Calculated properties

| Compound | System | Method | Remark | Result |
|---|---|---|---|---|
| clean NiAl(110) slab | Br atom (in Br3Si; bonded to Si; one of 2 alike) of reacted SiBr4 (split into Br3Si (on Al and Ni) and Br (on Al and Ni)), coverage 1.08 per nm² | RPBE ΔSCF on r2SCAN+rVV10 geometries | its lab check passed, but had no case like this; other products may be lower | bromine 3d5/2 electron binding energy below the Fermi level after calibration against a single experimental peak 69.28 eV |
| bare (111)-oriented rhodium surface | Br atom (bonded to H, and to Rh of the surface) of intact adsorbed HBr, coverage 1.01 per nm² | RPBE ΔSCF on r2SCAN+rVV10 geometries | at best metastable, as a reacted form is lower | bromine 3d5/2 electron binding energy below the Fermi level after calibration against a single experimental peak 70.52 eV |
| amorphous HfO2 with 6.7 OH groups/nm² | Br atom (bonded to Hf; accepting an H bond from O; one of 3 alike) of intact adsorbed HfBr4, coverage 0.84 per nm² | PBEsol ΔSCF on r2SCAN+rVV10 geometries | its lab check passed, but had no case like this; one small patch, and a learned potential made the glass | Br 3d5/2 core ionization energy (relative to the vacuum level of the surface with no adsorbate, calibrated using one experimental peak) 73.24 eV |
| bare (110)-oriented tungsten surface | Br atom (in Br4Hf; bonded to Hf, and to 3 W of the surface; one of 2 alike) of reacted HfBr4 (split into Br2Hf (on W) and 2 × Br (on W)), coverage 0.88 per nm² | PBEsol ΔSCF on r2SCAN+rVV10 geometries | its lab check passed, but had no case like this; other products may be lower | bromine 3d5/2 electron binding energy below the Fermi level after calibration against a single experimental peak 70.00 eV |